When a defect pair of C at the Al position and C at the Al position in α-alumina (charge +4, Ci symmetry, local vibrational mode: the 5th highest of 6, mostly of atoms other than the defect's C and C) is calculated with DFT (r2SCAN), the highest single-atom kinetic energy fraction of the mode among 4 O neighbors at 1.32 Å from the defect C atom is 0.17, the fractional contribution to the mode's kinetic energy from the 2nd largest contributor of 4 oxygen atoms 1.32 Å from the defect's carbon is 0.17, the kinetic energy distribution (KED) fraction for the 3rd most contributing of 4 O atoms located 1.32 Å from the defect C is 0.17, the 4th largest fractional contribution to the kinetic energy of the mode among the 4 oxygen atoms 1.32 Å from the defect's carbon atom is 0.17, the proportion of the vibrational mode's kinetic energy carried by an O neighbour 1.26 Å away from the C of the defect (greater share of 2 such neighbours) is 0.15 and the mode kinetic energy fraction on O at 1.26 Å from the defect C atom (lower value of 2 such neighbors) is 0.14.

We ran DFT (r2SCAN) on Re at the Σ9 (114)[1-10] symmetric tilt grain boundary in bcc W (substituting on the most compressed W site, one solute atom per 0.85 nm²) (remark: this method missed its lab check) and found that its energy of the segregated solute minus that of the solute on a substitutional site in bulk W is -0.77 eV.

When a Ga vacancy near the interface of pseudomorphic Al0.25Ga0.75N on GaN(0001) (3.6 Å into the GaN from interface 1, the Ga face, (0001), of GaN against Al0.25Ga0.75N, at a site bonded to 4 N) is calculated with HISS (remark: one site in one model; a metastable level in HSE06; a broken-symmetry spin state; the same calculation in HSE06 missed its lab check), the thermodynamic charge transition level ε(+1/0) referenced to the GaN valence band maximum is 1.32 eV.

We ran rev-vdW-DF2 on the reaction H2O* + I* → HI* + OH* on Co/Si-terminated CoSi2(110) and found that its length of the breaking O-H bond in the transition state is 1.87 Å, its hydrogen-iodine distance in the activated complex (bond being formed) is 1.67 Å, its rigid-slab imaginary frequency at the first-order saddle point, given as a positive number is 77 cm⁻¹, its net Bader charge of the adsorbate at the transition state is -0.66 e and its ZPE correction to Ea,fwd is -0.14 eV.